B2GP-PLYP-D3(BJ)//ωB97X-D3(BJ) predicts that the gas-phase ion-pair formation e⁻ + Ru(EtCp)(CO)2 → Ru(CO)2⁺ + EtCp⁻ + e⁻ (remark: not checked against measurements) has a thermodynamic threshold energy at 0 K of 10.31 eV.
a collision-limit estimate on r2SCAN-D4//PBE0-D3(BJ) predicts that the gas-phase reaction InH2(OiPr) → InH2 + OiPr (remark: not checked against measurements) has a log10 k∞ (s⁻¹), upper bound, 200 °C of -16.4, a log10 k∞ (s⁻¹), upper bound, 300 °C of -10.4 and a log10 k∞ (s⁻¹), upper bound, 400 °C of -6.1.
DD-r2SCAN gives the Re(Si) defect in low quartz (silica) (total spin moment of 4 μB in the -1 charge state and 3 μB in the -2 charge state, with a metastable structure in the -1 charge state) (remark: a lower electronic state was found; such values missed their lab check) a vertical optical ionization energy, electron to the conduction band, initial charge state -2 of 5.92 eV and a vertical optical emission energy, defect to valence band, charge -2 before capture of 4.66 eV.
r2SCAN+rVV10 gives the reaction Hf(OiPr)4 → C12H27HfO4* + H* (by C-H scission; Hf(OiPr)4 = tetraisopropoxohafnium) on bare (110) face of molybdenum (simulation cell cross-section 1.54 nm²) a dTS(C–H) of the bond cleaved in the reaction of 1.52 Å, a lower bound on the magnitude of the imaginary vibrational frequency at the transition state of 1102 cm⁻¹ and a zero-point energy correction to the transition-state energy relative to the separated reactants of -0.23 eV.
RPBE//PBE0-D3(BJ) predicts that the gas-phase reaction Zn(C2H5)F → ZnF + C2H5 (remark: not checked against measurements) has a reaction enthalpy ΔrH at T = 298 K of 259.3 kJ mol⁻¹.
HISS predicts that oxygen vacancy occupied by one hydrogen atom in amorphous InGaZnO4 (quench rate 270 K/ps) (average over sites) (remark: a learned potential made the glass; not checked against measurements) has a reaction energy per H for filling the vacancy from H2 gas (negative = favorable), charge state 0 when empty and +1 when filled, Fermi level at the CBM of -0.22 eV and a reaction energy per H for filling the vacancy from H2 gas (negative = favorable), charge state +2 when empty and +1 when filled, Fermi level at the CBM of -1.03 eV.
r²SCAN gives an In atom (bonded to 6 O; 3.70 Å from the defect) at an O vacancy holding one H (charge +1; as H on metal; the missing O was bonded to 2 In and 1 Zn; nearest metals In at 1.9 Å, Zn at 2.3 Å, In at 2.6 Å, Ga at 2.9 Å and Ga at 3.3 Å) in a-In–Ga–Zn–O with cation ratio In:Ga:Zn = 3:2:1 (remark: such values missed their lab check, which had only other elements; a learned potential made the glass; includes a lasting rearrangement of the glass; the sign means little, as η is near 1) a quadrupole coupling constant C_Q of ¹¹⁵In of -159 MHz and a quadrupolar asymmetry of 0.90.
harmonic transition-state theory on optB88-vdW//rev-vdW-DF2 gives HCN(a) → CH(a) + N(a) on the Cu(111) facet (remark: the same calculation in rev-vdW-DF2 missed its lab check on barriers) a log10 of the forward rate constant in s⁻¹ at 200 °C of -14.0, a log10 of the forward rate constant in s⁻¹ at 300 °C of -9.7, a log10 of the forward rate constant in s⁻¹ at 400 °C of -6.7, a log10(k_rev/s⁻¹) at 300 °C, per site at unit coverages of 7.9 and a log10 of the reaction probability per gas-surface collision at 300 °C of -21.7.
ωB97M-V/SMD//B3LYP-D4 with no outer waters gives aqueous [Co(NO3)(H2O)5]²⁺ (octahedral, singlet, ligand bound by 1 O; ligand, in any protonation state: nitrate) an ε_HOMO of -11.414 eV, an energy of the lowest unoccupied molecular orbital (which may be diffuse) of -1.457 eV, a Gibbs energy of solvation in a continuum solvent of -1039.5 kJ mol⁻¹ and a μ (center-of-mass origin) of 18.71 D.
r²SCAN gives Be on C's site in 3C-SiC in F-43m (remark: the spin is unsure) a number of unpaired electrons (q = +4) of 0.0, a number of unpaired electrons (q = +3) of 1, a number of unpaired electrons (q = -1) of 1, a Be site-projected magnetic moment inside the PAW augmentation sphere, defect charge +3 of 0.04 μB and a Be site-projected magnetic moment inside the PAW augmentation sphere, defect charge -1 of 0.22 μB.
harmonic transition-state theory on RPBE//rev-vdW-DF2 predicts that the reaction Ti(CH3CH(CH3)O)3* → Ti(CH3CH(CH3)O)2* + CH3CH(CH3)O* on Si-terminated C49-TiSi2(021) (axes a < c < b) has a log10 of the forward rate constant in s⁻¹ at 200 °C of 9.5, a log10 of the forward rate constant in s⁻¹ at 300 °C of 10.0 and a log10 of the forward rate constant in s⁻¹ at 400 °C of 10.4.
rev-vdW-DF2 gives the reaction AlH3(N(CH3)3)* → AlH3* + N(CH3)3* on Al-terminated Al3Ta(110) (remark: this method missed its lab check) an activation barrier relative to the adsorbed reactant of 0.57 eV and a transition-state energy relative to the gas-phase reactant of -1.03 eV.
r2SCAN+rVV10 gives the reaction Ge-O + H2O → Ge-OH + H-O of one molecule with one Ge-O bond in a-GeO2 (before reaction, molecule next to a 1.75 Å scissile bond chosen as representative, where the attacked germanium has 4 O ligands and the leaving oxygen binds 2 Ge at 122° to the bond) (remark: a learned potential made the glass; other bonds change too) a Ge–O distance for the scissile bond (attacked to departing atom) of 1.75 Å, a Ge(attacked)–O(molecule) distance of 3.20 Å, a r(O_mol···H_transferred) of 0.98 Å and a distance between the leaving O and the transferred H of 3.40 Å.
optB88-vdW//r2SCAN+rVV10 predicts that the reaction RuCpEt(CO)2 → Ru(C5H5)Et(CO)* + CO (RuCpEt(CO)2 = dicarbonyl(cyclopentadienyl)(ethyl)ruthenium) on a-TiO2 (4.1 OH/nm²) (simulation cell cross-section 1.46 nm²) (remark: r2SCAN+rVV10 missed its lab check on barriers; one patch of a glass that a learned potential made) has an Ea from the adsorbed state of 2.06 eV and a TS energy relative to separated reactants of 0.90 eV.
r2SCAN+rVV10 gives cubic zinc-blende GaN with 16.7% of the cations substituted by Ca and 16.7% by Ge (zero pressure, one Ga32Ca8Ge8N48 SQS) a cell volume per cation of 24.33 Å3.
r2SCAN+rVV10 predicts that H/Pd(111) with 5.1 H atoms nm⁻² adsorbed on the originally clean surface (0.79 nm^2 surface supercell) (remark: its electronic state is in doubt; r2SCAN+rVV10's magnetism here may be an artefact) has a number of back bonds broken in the simulation cell of 0.0.
GGA-PBEsol predicts that a single C adatom on Al(111) (remark: not checked against measurements) has an adatom binding energy relative to the free atom (negative = bound) of -7.128 eV.
r2SCAN+rVV10 gives wurtzite Al0.67Sc0.33N with Si on 12.5% of the cation sites and compensating vacancies on 4.17% of the cation sites (stress-free, one quasi-random Al24Sc16Si6N48 cell, uniform polarization reversal through the layered hexagonal structure) a mean anion displacement relative to the cations of 1.020 Å and an anion effective charge Z_eff averaged over its displacement of -3.06 e.
rev-vdW-DF2//r2SCAN+rVV10 predicts that an inhibitor layer of butylamine (bound by BuNH2 → C4H11N*) on amorphous Si3N4 with 4.3×10¹⁴ cm⁻² NH2 and 4.3×10¹⁴ cm⁻² NH (simulation cell cross-section 1.16 nm²) (remark: r2SCAN+rVV10 missed its lab check on layers' densities and losses; one patch of a glass that a learned potential made; sensitive to the site; the slab has a lower form) has a ΔE_rxn per added molecule, 0 → 0.9 nm⁻² of -0.95 eV.
B2GP-PLYP-D3(BJ)//ωB97X-D3(BJ) gives gaseous Ge(SiH3)4 (name: tetrakis(silyl)germane) (remark: not checked against measurements) an AIE of 8.64 eV, an adiabatic electron affinity of 0.11 eV and an E(neutral) − E(anion) at the anion's equilibrium geometry of 1.47 eV.
r2SCAN+rVV10 predicts that Pca2₁ Hf0.5Zr0.5O2 with Sc on 3.12% and P on 3.12% of the cation sites (zero pressure, one Hf15Zr15ScPO64 SQS) has a mean static dielectric constant at fixed strain of 23.1, a static relative permittivity εr along the long axis a at constant strain of 20.0, an ε22^S (static) of 24.2 and a low-frequency dielectric constant along [001], the polar axis, at constant strain of 25.2.
r2SCAN+rVV10//rev-vdW-DF2 predicts that the reaction Ti(HN(CH3)2)(N(CH3)2)(NH2)* → Ti(N(CH3)2)(NH2)* + HN(CH3)2* on N/Ti-terminated TiN(100) (remark: the same calculation in rev-vdW-DF2 missed its lab check) has an activation barrier relative to the adsorbed reactant of 0.66 eV.
PBEsol on HSE06 geometries predicts that the Fe(i) defect in diamond cubic silicon in Fd-3m (charge 0, spin 1, about Td symmetry, nucleus: Si with 4 Si at 2.34 to 2.38 Å and 1 Fe at 2.40 Å, 2.4 Å from the atom with the most spin, mean of 4 alike) (remark: the isotropic part lacks core polarization) has an isotropic part of the ²⁹Si hyperfine tensor of 3.70 MHz and an anisotropic HF interaction constant b for ²⁹Si (defined by A∥ = a + 2b) of 2.20 MHz.
r2SCAN-D4//ωB97X-D3(BJ) gives gaseous WOF (name: fluorooxotungsten) (remark: the doublet is spin-contaminated, so the true gap may differ much) a change in electronic energy from quartet to doublet of 0.33 eV.